First-principles data

Crystal	System	Method	Remark	Reaction energy of the ligand's uptake [eV]
CaF2(111)	reaction CaBr* + F* + HBr(g) → CaBr2* + HF(g) at a top Ca atom (originally bonded to 7 F), 1.52 nm² cell	RPBE//r2SCAN+rVV10	not checked against measurements; a state may be metastable	0.13